DFT results

crystal & space group & case & theory & remark & calculated largest eigenvalue gap in the neighborhood of the Fermi level [eV] & calculated energy gap between occupied and unoccupied states [eV] \\
\hline
KLiMgO2 & C2/m & neutral Mg vacancy, 30-atom cell & DD-RSH-CAM & doubtful & 3.966 & 3.966 \\
PH$_{4}$I & P4/nmm, no. 129 & - & HSE06+D3(BJ) & - & 4.830 & 4.830 \\